Within ωB97M-V with measured sublimation enthalpies, the reaction Cu(dmap)2(g) + H2(g) → Cu(s) + 2 Hdmap(g) (Hdmap: 1-dimethylamino-2-propanol, dmap: 1-dimethylamino-2-propoxide) (remark: this method missed its lab check) is found to have a heat of reaction at 298 K (ΔH) of -1.23 eV.
Within DLPNO-CCSD(T)/CBS//B3LYP-D4 plus ωB97M-V/SMD solvation with no outer waters and a literature proton hydration energy, [InCl(H2O)5]2+ = [InCl(OH)(H2O)4]+ + H+ (aqueous) (remark: the same calculation in ωB97M-V/SMD missed its lab check; the method's mean absolute error on like measurements is 4.4 log units) is found to have an acid ionization constant (pK_a) at 25 °C of 1.9.
a parallel bilayer of H-MoTe2 midway between AbA BcB and AbA CaC stacking (biaxial strain ε = -2%, site order: bottom to top, uppercase = anion) was studied in optB86b-vdW (remark: not checked against measurements; sensitive to the choice of valence shells), where its energy relative to AbA BcB stacking equals 19.71 meV per unit cell and its interlayer separation measured between the facing planes of atoms equals 3.640 angstrom.
Within B2GP-PLYP-D3(BJ)//ωB97X-D3(BJ), the reaction Ti(SH)4(g) + e⁻ → Ti(SH)3⁺(g) + SH(g) + 2e⁻ (remark: not checked against measurements) is found to have a thermodynamic threshold (T = 0 K) of 10.79 eV.